Calculated properties

## SrBiFeTiO6 in Pc, No. 7
r2SCAN+U results
largest atomic moment: 3.89 μB
magnetisation: 0.00 T
lead of parallel spins over the best other order: -157 meV per magnetic atom

## ZnAlBS4 in I-4, No. 82
r²SCAN results
formation energy: -0.9 eV per atom

## BaSrYBiO6 in F-43m
HSE results
calculated least direct gap: 3.97 eV

## Sr4CoNbO8 in Cmmm, No. 65, (010) face, no spin
r²SCAN results
ionization potential: 3.0 eV

## MgAl2GeN4 in I-42m, No. 121, (110) face
r²SCAN results
surface energy: 2.2 J/m²

## CuIn3P2S2 in P-4m2, No. 115
HSE results
calculated band gap: 1.0 eV

## BaAl2Te4 in P4/nbm, No. 125
r2SCAN+rVV10 results
shear modulus: 16 GPa
Young's modulus: 40 GPa

## Hf2TiN3 in P-3m1, No. 164
r²SCAN results
density: 11.30 g/cm³
energy above competing phases: 43 meV/atom
cohesive energy: 7.18 eV/atom
states at Fermi level: 0.34 per eV per atom

## Ba2BeN2 in I4/mmm, No. 139
HSE results
calculated band gap: 1.7 eV

## Sc4TiNi5 in P4/mmm, No. 123, (110) face, no spin
r²SCAN results
surface energy: 1.5 J/m²

## ThFeAl in C2/m
r²SCAN results
shear modulus: 47 GPa
Young's modulus: 120 GPa

## V5Se2S6 in C2/m, No. 12
the RPA on formation and cohesion (on r2SCAN's orbitals) results
formation energy by the RPA: -1.01 eV per atom

## Sr5Ga6O14 in P21/c, No. 14
G0W0 from r2SCAN, before the exciton results
calculated band gap by G0W0, before the exciton: 5.62 eV

## CoO2 in C2/m, No. 12
derived from the RPA on the spins' coupling (on r2SCAN+U's orbitals) results
lead of the best antiparallel order over parallel spins by the RPA: 68 meV per magnetic atom

## ScP3O9 in Cc, No. 9
HSE results
calculated band gap: 7.4 eV

## Pr2CoC in Cmcm
r²SCAN results
density: 6.78 g/cm³
energy above competing phases: 212 meV/atom
states at Fermi level: 0.58 per eV per atom

## CaZn2P2 in P-3m1
diffusion Monte Carlo on cohesion (with LDA's fixed nodes) results
cohesive energy by diffusion Monte Carlo: 2.92 eV per atom

## TiGaAl in I41/amd, No. 141
r²SCAN results
density: 5.14 g/cm³
energy above competing phases: -4 meV/atom
cohesive energy: 4.19 eV/atom
states at Fermi level: 0.33 per eV per atom

## Nb5Ge3H in I4/mcm, No. 140, no spin
r²SCAN results
density: 8.34 g/cm³
cohesive energy: 5.67 eV/atom
states at Fermi level: 0.428 per eV per atom

## Sb10Se3 in R-3m, No. 166
r2SCAN+rVV10 results
bulk modulus: 38 GPa

## A15 Ti3Ir, (310) face
r²SCAN results
surface energy: 2.3 J/m²

## Ca4PtO6 in R-3c, No. 167
r²SCAN results
bulk modulus: 120 GPa

## YPtCu in Pnma, No. 62
r²SCAN results
formation energy: -0.9 eV per atom

## AgCuZnGeTe4 in I-4, No. 82
r2SCAN+rVV10 results
net magnetic moment: 0.0 μB per atom